Computed values

When the (201) surface of Sc2Si2O7 [P43212] is calculated with r²SCAN+rVV10 (remark: perhaps lowered by a distortion), the surface energy is 1.65 J/m2. When a (101̄0) slab of Cs1 S3 Ta1 [P6₃/mmc] is calculated with r²SCAN+rVV10 (remark: perhaps lowered by a distortion), the surface energy is 0.25 J/m2. We ran DFT (r2SCAN) on a (110) slab of O6 Ru1 Ta2 [P4₂/mnm] and found that its surface energy is 1.43 J/m2. We ran r²SCAN+rVV10 on a (101̄0) slab of B2 Ru3 Y1 [P6/mmm] and found that its surface energy is 2.66 J/m2. We ran r²SCAN+rVV10 on a (112̄0) slab of As2 Ba2 Bi1 In2 Pt1 [P3m1] and found that its surface energy is 0.71 J/m2. We ran DFT (r2SCAN) on the (10-11) surface of Ti2VMoC4 [P63/mmc] and found that its surface energy is 2.76 J/m2. We ran r²SCAN+rVV10 on the (110) surface of Ba8CuZnGa2N8 [Pmmm] and found that its surface energy is 0.69 J/m2. We ran DFT (r2SCAN) on a (011) slab of Ir1 La2 O7 Ru1 [Imma] and found that its surface energy is 1.02 J/m2. When a (101) slab of Ca8 Ge1 Sb1 [P4mm] is calculated with r²SCAN+rVV10, the surface energy is 0.58 J/m2. When a (201̄) slab of In6 Mg5 [C2/m] is calculated with DFT (r2SCAN), the surface energy is 0.51 J/m2. We ran DFT (r2SCAN) on the (110) surface of FeAl3 [P42/mnm] (no spin) and found that its surface energy is 1.98 J/m2. We ran DFT (r2SCAN) on the (01-18) surface of Sn4Bi [R-3m] and found that its surface energy is 0.40 J/m2. We ran r²SCAN+rVV10 on a (100) slab of Be1 C1 N2 [Cc] and found that its surface energy is 0.20 J/m2. We ran DFT (r2SCAN) on a (511) slab of calcium dioxide [Pa3̄] (remark: may be polar) and found that its surface energy is 0.94 J/m2. We ran DFT (r2SCAN) on a (103̄) slab of Mg4 N9 Ti5 [C2/m] and found that its surface energy is 1.25 J/m2. We ran DFT-PBEsol on the (110) surface of B2 RhAl [Pm-3m] and found that its surface energy is 2.04 J/m2. We ran DFT (r2SCAN) on the (100) surface of Mg2SnAs2Se [I-4m2] and found that its surface energy is 0.67 J/m2. We ran r²SCAN+D4 on a (011̄) slab of Ag(C₃H₄N₂)₂(BF₄) [P1̄] and found that its surface energy is 0.14 J/m2. When a (100) slab of Ac1 As1 [Fm3̄m] is calculated with DFT (r2SCAN), the surface energy is 0.60 J/m2. When a (101̄1) slab of In1 Ir1 Zr1 [P6̄2m] is calculated with DFT (r2SCAN), the surface energy is 1.60 J/m2. When a (100) slab of Cs2 Mg1 Sn1 Te4 [I4̄2m] is calculated with r²SCAN+rVV10, the surface energy is 0.28 J/m2. When the (311) surface of ScMgRhSn [F-43m] is calculated with DFT-PBEsol (remark: may be polar), the surface energy is 1.13 J/m2. When a (011̄2) slab of As4 O12 Si3 [R3c] is calculated with r²SCAN+rVV10 (remark: may be polar), the surface energy is 0.66 J/m2. When a (211) slab of Hf3 P4 [I4̄3d] is calculated with DFT (r2SCAN), the surface energy is 1.07 J/m2. When a (110) slab of Al2 Ir1 Os1 [Fm3̄m] is calculated with DFT (r2SCAN), the surface energy is 2.65 J/m2. We ran DFT (r2SCAN) on a (121) slab of Cr1 Ge1 Nd1 O5 [Pbam] and found that its surface energy is 1.51 J/m2. We ran DFT (r2SCAN) on a (102̄) slab of ordered ZnI₂.₅Cl₀.₅ [C2/c] and found that its surface energy is 0.14 J/m2. When a (112̄0) slab of Ge4 Ni1 Pt3 Te4 [R3] (without spin polarization) is calculated with r²SCAN+rVV10, the surface energy is 1.22 J/m2. We ran DFT (r2SCAN) on the (110) surface of Lu5CN4 [P4/nmm] and found that its surface energy is 1.31 J/m2. We ran r²SCAN+rVV10 on a (112) slab of F1 H1 O1 [P2₁2₁2₁] (remark: may be polar) and found that its surface energy is 0.27 J/m2. We ran DFT (r2SCAN) on a (112) slab of Al2 Cu13 S16 Sn1 [I4̄2m] and found that its surface energy is 0.62 J/m2. We ran DFT-PBEsol on the (20-21) surface of Zr2NbC3 [P63/mmc] (remark: perhaps lowered by a distortion) and found that its surface energy is 2.69 J/m2.